Simulation summary

PBEsol run on boundary diffusion of the substitutional-Cl/Al-site-vacancy pair along the Σ3 (112) symmetric tilt boundary with [1-10] tilt axis in CsCl-type IrAl (remark: not checked against measurements) finished: defect formation energy at the boundary minus that of the same defect in bulk IrAl = -0.29 eV